First-principles data

According to r2SCAN, Ag2 La2 O2 S1 Se1 [P4mm] has a largest Pockels coefficient of 0.90 pm/V, a largest n3r of 14.0 pm/V and a largest n3r over the permittivity along the field of 0.88 pm/V.